First-principles data

HSE06+rVV10 on r²SCAN+rVV10 geometries run on Ru (single atom) / free-standing pristine 1L 1T-TiS2 (remark: the same calculation in r2SCAN+rVV10 missed its lab check) finished: binding energy (at its deepest site, against the free atom, positive if bound) = 4.58 eV, energy relative to the free atom (at the transition state for passing through) = -2.86 eV
LAK on r²SCAN geometries run on a-InGaZnO (In:Ga:Zn = 1:1:2), O atom (bonded to 1 In, 1 Ga and 2 Zn; 3.07 Å from the defect) at interstitial H (charge +1; as a hydroxyl; nearest metals Ga at 2.4 Å, Zn at 2.6 Å, Zn at 2.8 Å, Ga at 2.8 Å and In at 3.0 Å) (remark: such values missed their lab check; a learned potential made the glass) finished: quadrupole coupling C_Q of ¹⁷O = -2.79 MHz
transition-state theory on HSE06-D3(BJ)//r²SCAN+rVV10 run on amorphous Al2O3 with 7.2 OH per 100 Å² of surface, trimethylaluminium adsorbed on a full inhibitor layer of acetic acid (bound by AcOH + OH* → C2H3O2* + H2O; 5.4 per nm²), less one molecule per cell,, 1.11 nm² cell, gas at 10 Pa (remark: not checked against measurements; one patch of a glass that a learned potential made; the reference layer relaxed to a lower form; the slab has a lower form; with estimated vibrations) finished: log10 of the equilibrium fractional coverage by the intact molecule, ignoring reactions (250 °C) = -1.0
RPBE//rev-vdW-DF2 run on formation of C* and O* from CO* on Rh(111) already covered by 9.9 CO per nm², 1.01 nm² cell finished: activation barrier from the adsorbed reactant = 3.75 eV, reverse activation barrier from the separately adsorbed products = 1.87 eV, energy of the transition state relative to the gas-phase reactant = 3.04 eV, energy of the transition state less that on the clean surface, both relative to the gas = 1.58 eV
GGA-PBEsol run on anatase-type TiO2 with Ti-site co-doping by 2 Mg and 4 Ta per 12 formula units, lowest arrangement found, stress-free, space group P-1, the ideal anatase cell's axes a ≤ b (remark: the same calculation in r2SCAN+rVV10 missed its lab check) finished: soft-mode frequency along a = 117 cm-1, soft-mode frequency along b = 98 cm-1, soft-mode frequency along c = 318 cm-1, soft-mode share of the ionic permittivity along a = 0.17, soft-mode share of the ionic permittivity along b = 0.14, soft-mode share of the ionic permittivity along c = 0.13
CCSD(T)//PBE0-D3(BJ) run on the gas-phase reaction Ge(NMe2)(OH)3 → Ge(NMe2)(OH)2 + OH (remark: not checked against measurements) finished: bond dissociation enthalpy at 298 K = 440.3 kJ/mol
HSE run on the (-121) twin boundary in monoclinic HfO2 (remark: from thin grains and few k-points, so it can be tenths of an eV off; the two grains' band edges are offset, which narrows the gap) finished: calculated band gap = 5.24 eV, highest occupied level relative to the bulk valence band maximum = -0.03 eV, lowest empty level relative to the bulk conduction band minimum = -0.32 eV
optB88-vdW//r²SCAN+rVV10 run on bare Ru(0001), (ethylcyclopentadienyl)(pyrrolyl)ruthenium adsorbed on a full inhibitor layer of acetic acid (bound by AcOH → C2H3O2* + ½ H2; 7.6 per nm²), 1.57 nm² cell (remark: not checked against measurements) finished: molecular adsorption energy (negative if bound) = -0.70 eV
HSE06 on r²SCAN+rVV10 geometries run on a free-standing (101) film of 8 cation layers cut from polar orthorhombic (Pca21) Hf0.5Zr0.5O2, polar axis c, Hf and Zr in alternate planes, with 1 × (O²⁻ added on the positive face and O²⁻ taken off on the negative face) per 37 Å² cell (remark: not checked against measurements; it may have no barrier to the lower form; only metastable; the k-mesh can miss a band edge) finished: electron affinity (from the bulk band edge, polarization's positive face) = 2.67 eV, electron affinity (from the bulk band edge, polarization's negative face) = 0.01 eV
HSE06 ΔSCF on r²SCAN+rVV10 geometries run on α-cristobalite SiO2(101) slab with single (Q3) silanols at a coverage of 4.9 nm⁻², C atom (in C12H16HfN; bonded to 3 H and C; one of 2 alike) of the adsorbed product of the step O-Hf(MeCp)2(OMe)* + NH3 → O-Hf(MeCp)2(NH2)* + MeOH (earlier: Hf(MeCp)2Me(OMe) binds at O-H and loses Me as CH4), coverage 0.61 per nm² (remark: not checked against measurements; the product may have lower forms) finished: core-level C 1s binding-energy shift (relative to C bonded to 3 H and C in gaseous Hf(MeCp)2Me(OMe)) = 0.37 eV
transition-state theory on RPBE with r²SCAN+rVV10's prefactor run on isolated Mo adatom on Cu(111) with 25% Pb in the top layer (remark: not checked against measurements; the adatom is metastable, as it's lower once it enters or rearranges the surface; functionals disagree on its spin; the added element's arrangement is assumed) finished: rate per path of hopping in the easiest direction (25 °C) = 3500 s⁻¹, rate per path of hopping in the easiest direction (100 °C) = 200000 s⁻¹, rate per path of hopping in the easiest direction (250 °C) = 2e+07 s⁻¹, rate per path of hopping in the easiest direction (400 °C) = 2.6e+08 s⁻¹
r²SCAN + Boltzmann transport with a constant mean free path run on LaRu2Ge2 [I4/mmm], r2SCAN structure (remark: this method missed its lab check; so anisotropic that a polycrystal's value can lie far from the mean) finished: apparent carrier density from the size of the mean Hall coefficient at 295 K = 2.31 ×10²² cm⁻³, Hall mobility at 295 K per nm of mean free path = 1.53 cm²/(V s)
PBEsol on rescaled r²SCAN geometries run on Al (aluminum) [Fm-3m, No. 225], interstitial H paired with Mo substituting for Al, 108-site supercell, 1.75 Å apart, sharing 4 host neighbours, H beside 5 Al (remark: not checked against measurements; takes r2SCAN's k-mesh correction, which is too large for this functional) finished: binding energy (positive if they attract) = 0.238 eV
r²SCAN ΔSCF run on amorphous Ga-Zn-O with Ga:Zn = 1:2, Ga atom (neighbours O at 1.81, 1.84, 1.86 and 1.88 Å; nearest metal Zn at 2.79 Å; 2.88 Å from the defect) at an O vacancy (charge +2; the missing O was bonded to 2 Ga and 2 Zn; nearest metals Zn at 1.6 Å, Zn at 2.1 Å, Ga at 2.4 Å, Ga at 2.9 Å and Zn at 3.1 Å) (remark: not checked against measurements; a learned potential made the glass; includes a lasting rearrangement of the glass; without the cell's charged background, about 0.2 eV higher per unit of positive charge) finished: core-level Ga 2p binding-energy shift (relative to its element's mean in the defect-free film) = 0.12 eV
r²SCAN run on amorphous Ga-Zn-O with Ga:Zn = 5:1, O atom (bonded to 3 Ga; 3.93 Å from the defect) at an O vacancy (charge 0; the missing O was bonded to 3 Ga; nearest metals Ga at 1.5 Å, Ga at 1.6 Å, Ga at 2.2 Å, Ga at 3.4 Å and Ga at 3.7 Å) (remark: such values missed their lab check; a learned potential made the glass) finished: quadrupole coupling C_Q of ¹⁷O = 4.71 MHz, field-gradient asymmetry η = 0.29
ωB97M-V//ωB97X-D3(BJ) run on gas-phase dissociation CuH(hfac)⁺ (rearranged) → CuH⁺ + hfac, hfac: hexafluoroacetylacetonato (remark: not checked against measurements) finished: dissociation energy at 0 K = 4.94 eV